DFT results

With HISS, we obtain for V_O + N near the Al2O3/In0.5Ga0.5As(110) interface (0.3 Å into the amorphous Al2O3 from interface 1, the upper (110) face of In0.5Ga0.5As against Al2O3) (remark: one site in one model; includes a wider rearrangement of the stack; not checked against measurements) a binding energy (positive if bound) relative to a free N atom (charge 0 before and after) of 5.54 eV, a binding energy (positive if bound) relative to a free N atom (Fermi level at mid-gap of In0.5Ga0.5As) of 5.54 eV and a binding energy (positive if bound) relative to a free N atom (Fermi level at the CBM of In0.5Ga0.5As) of 5.54 eV.
With HISS, we obtain for V_O with added N near the a-HfO2/a-InGa3Zn2O8 interface (1.4 Å into the amorphous InGa3Zn2O8 from interface 1) (remark: one site in one model; includes a wider rearrangement of the stack; a lower state of another sort isn't counted; a lower structure may be missing; an unsure charge correction; not checked against measurements) a binding energy (positive if bound) relative to a free N atom (charge +2 before and after) of 2.46 eV.